We ran LAK with a full core hole on r2SCAN geometries on an O atom (neighbours Ga at 1.81 Å (which has 4 O), Ga at 1.87 Å (6 O), Ga at 1.93 Å (5 O)) in a-InGaO (In:Ga = 1:2) (quenched sample no. 2, free of defects, convolved with a 1 eV broadening function, energies calibrated on the observed peak of ZnO) (remark: such values missed their lab check; a learned potential made the glass) and found that its leading-edge position of the O K-edge XAS at σ_abs = 0.25 Mb is 533.01 eV, its spectral centroid Ec of the oxygen K-edge absorption in the range 528 to 548 eV is 539.18 eV, its position of the 1st of 2 absorption peaks at the O K edge is 535.5 eV and its E_peak (O K-edge XAS, 2nd of 2 peaks) is 543.5 eV. We ran LAK with a full core hole on r2SCAN geometries on an O atom (neighbours Zn at 1.91 Å (which has 4 O), Zn at 1.94 Å (4 O), In at 2.13 Å (6 O)) in a-InZnO (In:Zn = 2:1) (quench 3, defect-free, rearranged to lower energy, 1 eV broadening, energies calibrated to expt. ZnO peak) (remark: such values missed their lab check; a learned potential made the glass) and found that its leading-edge position of the O K-edge XAS at σ_abs = 0.25 Mb is 531.83 eV, its spectral centroid Ec of the oxygen K-edge absorption in the range 528 to 548 eV is 538.26 eV, its position of the 1st of 2 absorption peaks at the O K edge is 536.5 eV and its E_peak (O K-edge XAS, 2nd of 2 peaks) is 539.2 eV. We ran r2SCAN with half a core hole on an O atom (of a hydroxyl; neighbours Ga at 2.04 Å (which has 5 O), Zn at 2.17 Å (6 O), In at 2.36 Å (5 O); H at 0.972 Å; 0.97 Å from the defect) at interstitial H (charge +1; as a hydroxyl; nearest metals Ga at 2.5 Å, In at 2.5 Å, Ga at 2.8 Å, Zn at 2.9 Å and In at 2.9 Å) in a-In–Ga–Zn–O with cation ratio In:Ga:Zn = 2:1:3 (broadening width 1 eV, energies corrected to reproduce the experimental peak in ZnO) (remark: such values missed their lab check; a learned potential made the glass) and found that its leading-edge position of the O K-edge XAS at σ_abs = 0.25 Mb is 533.58 eV, its spectral centroid Ec of the oxygen K-edge absorption in the range 528 to 548 eV is 539.95 eV, its position of the 1st of 3 absorption peaks at the O K edge is 534.7 eV, its E_peak (O K-edge XAS, 2nd of 3 peaks) is 537.2 eV and its photon energy at the 3rd of 3 O K-edge absorption maxima is 541.9 eV. We ran LAK with a full core hole on r2SCAN geometries on an O atom (of a hydroxyl; neighbours Ga at 1.90 Å (which has 5 O), Ga at 2.10 Å (6 O); H at 0.973 Å; 0.97 Å from the defect) at interstitial H (charge +1; as a hydroxyl; nearest metals Ga at 2.3 Å, Ga at 2.6 Å, Ga at 2.7 Å, Ga at 2.7 Å and Ga at 2.9 Å) in amorphous Ga2O3 (1 eV broadening, energy scale calibrated to ZnO's measured peak) (remark: such values missed their lab check; a learned potential made the glass) and found that its leading-edge position of the O K-edge XAS at σ_abs = 0.25 Mb is 534.16 eV, its spectral centroid Ec of the oxygen K-edge absorption in the range 528 to 548 eV is 539.35 eV, its position of the 1st of 2 absorption peaks at the O K edge is 536.0 eV and its E_peak (O K-edge XAS, 2nd of 2 peaks) is 541.0 eV. When an O atom (of a hydroxyl; neighbours In at 2.13 Å (which has 5 O), In at 2.14 Å (6 O); H at 0.977 Å; 0.98 Å from the defect) at interstitial H (charge +1; as a hydroxyl; nearest metals In at 2.6 Å, In at 2.8 Å, In at 2.8 Å, Ga at 3.3 Å and In at 3.6 Å) in a-InGaO (In:Ga = 2:1) (broadening width 1 eV, energies corrected to reproduce the experimental peak in ZnO) is calculated with r2SCAN with half a core hole (remark: such values missed their lab check; a learned potential made the glass), the leading-edge position of the O K-edge XAS at σ_abs = 0.25 Mb is 532.55 eV, the spectral centroid Ec of the oxygen K-edge absorption in the range 528 to 548 eV is 539.90 eV, the position of the 1st of 3 absorption peaks at the O K edge is 534.0 eV, the E_peak (O K-edge XAS, 2nd of 3 peaks) is 539.2 eV and the photon energy at the 3rd of 3 O K-edge absorption maxima is 546.8 eV. We ran r2SCAN with a full core hole on an O atom (neighbours Ga at 1.88 Å (which has 5 O), Ga at 2.01 Å (5 O), Zn at 2.02 Å (4 O), Zn at 2.30 Å (4 O)) in a-GaZnO (Ga:Zn = 5:1) (quenched sample no. 5, free of defects, convolved with a 1 eV broadening function, energies calibrated on the observed peak of ZnO) (remark: such values missed their lab check; a learned potential made the glass) and found that its leading-edge position of the O K-edge XAS at σ_abs = 0.25 Mb is 532.49 eV, its spectral centroid Ec of the oxygen K-edge absorption in the range 528 to 548 eV is 538.57 eV, its position of the 1st of 3 absorption peaks at the O K edge is 534.4 eV, its E_peak (O K-edge XAS, 2nd of 3 peaks) is 537.2 eV and its photon energy at the 3rd of 3 O K-edge absorption maxima is 541.6 eV. We ran LAK with a full core hole on r2SCAN geometries on the mean spectrum of 8 random O atoms in a-In–Ga–Zn–O with cation ratio In:Ga:Zn = 2:3:1 (quenched sample no. 3, free of defects, convolved with a 1 eV broadening function, energies calibrated on the observed peak of ZnO) (remark: such values missed their lab check; a learned potential made the glass) and found that its leading-edge position of the O K-edge XAS at σ_abs = 0.25 Mb is 532.00 eV, its spectral centroid Ec of the oxygen K-edge absorption in the range 528 to 548 eV is 538.60 eV, its position of the 1st of 2 absorption peaks at the O K edge is 534.0 eV and its E_peak (O K-edge XAS, 2nd of 2 peaks) is 537.4 eV. We ran r2SCAN with half a core hole on an O atom (neighbours Zn at 1.84 Å (which has 4 O), Zn at 1.98 Å (4 O), Zn at 2.05 Å (5 O), In at 2.16 Å (6 O)) in a-InZnO (In:Zn = 1:5) (quenched sample no. 3, free of defects, convolved with a 1 eV broadening function, energies calibrated on the observed peak of ZnO) (remark: such values missed their lab check; a learned potential made the glass) and found that its leading-edge position of the O K-edge XAS at σ_abs = 0.25 Mb is 531.80 eV, its spectral centroid Ec of the oxygen K-edge absorption in the range 528 to 548 eV is 539.19 eV, its position of the 1st of 3 absorption peaks at the O K edge is 533.8 eV, its E_peak (O K-edge XAS, 2nd of 3 peaks) is 538.1 eV and its photon energy at the 3rd of 3 O K-edge absorption maxima is 540.7 eV. When an O atom (neighbours Ga at 1.84 Å (which has 5 O), Ga at 1.87 Å (4 O), Zn at 2.33 Å (6 O)) in a-In–Ga–Zn–O with cation ratio In:Ga:Zn = 1:2:1 (quenched sample no. 7, free of defects, convolved with a 1 eV broadening function, energies calibrated on the observed peak of ZnO) is calculated with LAK with a full core hole on r2SCAN geometries (remark: such values missed their lab check; a learned potential made the glass), the leading-edge position of the O K-edge XAS at σ_abs = 0.25 Mb is 531.87 eV, the spectral centroid Ec of the oxygen K-edge absorption in the range 528 to 548 eV is 538.34 eV, the position of the 1st of 2 absorption peaks at the O K edge is 534.0 eV and the E_peak (O K-edge XAS, 2nd of 2 peaks) is 536.9 eV. When an O atom (neighbours In at 2.16 Å (which has 6 O), In at 2.16 Å (5 O), In at 2.18 Å (5 O), In at 2.24 Å (6 O)) in amorphous In-Ga-Zn oxide (In:Ga:Zn = 3:2:1) (defect-free, quenched sample 7, 1 eV broadening, energy scale calibrated to ZnO's measured peak) is calculated with r2SCAN with a full core hole (remark: such values missed their lab check; a learned potential made the glass), the leading-edge position of the O K-edge XAS at σ_abs = 0.25 Mb is 531.91 eV, the spectral centroid Ec of the oxygen K-edge absorption in the range 528 to 548 eV is 537.89 eV, the position of the 1st of 2 absorption peaks at the O K edge is 533.5 eV and the E_peak (O K-edge XAS, 2nd of 2 peaks) is 537.4 eV. When an O atom (neighbours Ga at 1.89 Å (which has 4 O), Ga at 1.89 Å (4 O), In at 2.27 Å (5 O), In at 2.28 Å (6 O); 2.49 Å from the defect) at an O vacancy (charge +2; the missing O was bonded to 3 In and 1 Ga; nearest metals Ga at 2.3 Å, In at 2.6 Å, In at 2.6 Å, In at 2.6 Å and Zn at 2.7 Å) in a-In–Ga–Zn–O with cation ratio In:Ga:Zn = 4:1:1 (broadening width 1 eV, energies corrected to reproduce the experimental peak in ZnO) is calculated with LAK with a full core hole on r2SCAN geometries (remark: such values missed their lab check; a learned potential made the glass), the leading-edge position of the O K-edge XAS at σ_abs = 0.25 Mb is 532.58 eV, the spectral centroid Ec of the oxygen K-edge absorption in the range 528 to 548 eV is 538.61 eV, the position of the 1st of 2 absorption peaks at the O K edge is 535.0 eV and the E_peak (O K-edge XAS, 2nd of 2 peaks) is 538.9 eV. When an O atom (neighbours Zn at 1.91 Å (which has 4 O), Zn at 1.95 Å (4 O), Zn at 1.99 Å (4 O), Zn at 2.05 Å (4 O)) in a-GaZnO (Ga:Zn = 1:5) (quenched sample no. 7, free of defects, convolved with a 1 eV broadening function, energies calibrated on the observed peak of ZnO) is calculated with r2SCAN with half a core hole (remark: such values missed their lab check; a learned potential made the glass), the leading-edge position of the O K-edge XAS at σ_abs = 0.25 Mb is 532.16 eV, the spectral centroid Ec of the oxygen K-edge absorption in the range 528 to 548 eV is 538.86 eV, the position of the 1st of 2 absorption peaks at the O K edge is 536.4 eV and the E_peak (O K-edge XAS, 2nd of 2 peaks) is 545.4 eV.